When gold incorporated on the aluminum sublattice in w-aluminium nitride (charge +2, spin 1, about C3v symmetry, nucleus: Al with 4 N at 1.86 to 1.92 Å, 1.92 Å from the atom with the most spin, mean of 3 alike) is calculated with HSE (remark: the isotropic part lacks core polarization), the isotropic ²⁷Al hyperfine coupling a is -6.49 MHz and the axial ²⁷Al hyperfine coupling b (A∥ = a + 2b) is 0.22 MHz. We ran DD-PBE0 on HSE06 geometries on the nitrogen-fluorine pair (N$_{O}$–F$_{O}$) in corundum (aluminum(III) oxide) (charge +1, spin 1/2, about C1 symmetry, nucleus: Al with 4 O at 1.78 to 1.94 Å and 1 N at 1.88 Å, 1.88 Å from the atom with the most spin) (remark: the isotropic part lacks core polarization) and found that its isotropic ²⁷Al hyperfine coupling a is -29.4 MHz and its axial ²⁷Al hyperfine coupling b (A∥ = a + 2b) is 1.39 MHz.